Simulation summary

Formula, Space group, Functional, Remark, Formation energy per atom [eV atom⁻¹]
VMnIrNi, Pmmm, DFT-r2SCAN, doubtful, -0.4
Ti4N3, "Cmmm, orthorhombic", MACE-MPA-0 (machine-learned potential), -, -1.6